r2SCAN gives the point defect Pb_In (next to 2 As, 1 P and 1 Sb) in In8P3As2Sb3 (space group Pm) (12.5% Pb) an a of 7.691 Å, a b-axis lattice constant of 8.857 Å, a unit-cell edge length c of 7.628 Å, a mean dopant–neighbour distance over the 4 closest atoms of 2.861 Å and a ΔV_atom/V_atom of 2.517 %.